DFT results

## IrTcSi3 (Pna21)
DFT-r2SCAN results
formation energy: -0.6 eV/atom

## Sn8Si4TeSe5S10 (P1)
r2SCAN+rVV10 results
formation energy: -0.5 eV/atom

## SbS2 (P-3m1)
rev-vdW-DF2 results
formation energy: -0.1 eV/atom

## ScDySe3 (Pnma)
r2SCAN+rVV10 results
formation energy: -2.1 eV/atom

## Nd3ON2 (P-3m1)
DFT-r2SCAN results
formation energy: -1.9 eV/atom

## Na2Cr3Hf4Si3O24 (P1)
DFT-r2SCAN results
formation energy: -2.8 eV/atom

## SbI4 (P-43m)
r2SCAN+rVV10 results
formation energy: -0.1 eV/atom

## CaTc2Ge2 (Imma)
DFT-r2SCAN results
formation energy: -0.4 eV/atom

## GaCu3Te2I2 (P-4m2)
DFT-r2SCAN results
formation energy: -0.3 eV/atom

## calcite-type GaBO3 (R-3c)
DFT-r2SCAN results
formation energy: -2.3 eV/atom

## SrFeCuAs2 (Cccm)
DFT-r2SCAN results
formation energy: -0.6 eV/atom

## SiS2F12 (R-3)
HSE06+D3 results
formation energy: -2.2 eV/atom

## Ga6Mg5O14 (Pmma)
DFT-r2SCAN results
formation energy: -2.5 eV/atom

## CsXeF5 (Pnma)
r2SCAN+rVV10 results
formation energy: -1.5 eV/atom

## Sc2CaSe3 (Immm)
DFT-PBEsol results
formation energy: -1.8 eV/atom

## Ni2DyB2C (I4/mmm)
DFT-r2SCAN results
formation energy: -0.6 eV/atom

## Fe6GaTe6 (Fmmm)
DFT-r2SCAN results
formation energy: -0.1 eV/atom

## IrFe2B (I-4)
DFT-r2SCAN results
formation energy: -0.2 eV/atom

## Na4C4As (P-3m1)
DFT-r2SCAN results
formation energy: -0.2 eV/atom

## Al2GaAs3 (I-4m2)
r2SCAN+rVV10 results
formation energy: -0.5 eV/atom

## SnAl3KP4 (P3m1)
r2SCAN+rVV10 results
formation energy: -0.6 eV/atom

## Mo2Bi6TeO18 (Pc)
DFT-r2SCAN results
formation energy: -1.6 eV/atom

## Bi7Ba6O21 (R-3)
DFT-r2SCAN results
formation energy: -1.9 eV/atom

## Mn2MgLiGeAs (Pmm2)
DFT-r2SCAN results
formation energy: -0.4 eV/atom

## GeTe2Se2S6O18F6 (P-1)
HSE06+D3 results
formation energy: -1.3 eV/atom

## YNbO4 (I41/amd)
DFT-HSE06 results
formation energy: -3.2 eV/atom

## Ta2TiN3 (P63/mmc)
DFT-r2SCAN results
formation energy: -1.5 eV/atom

## AgLi3H4 (Pmn21)
HSE06+D3 results
formation energy: -0.3 eV/atom

## Ta3TiB8 (P6/mmm)
DFT-r2SCAN results
formation energy: -0.8 eV/atom

## full-Heusler GaTaFe2, NSP calculation
DFT-r2SCAN results
formation energy: -0.1 eV/atom

## Be2MgCl6 (Pna21)
DFT-HSE06 results
formation energy: -1.6 eV/atom

## V4Nb2O9 (P-3c1)
r2SCANh results
formation energy: -2.8 eV/atom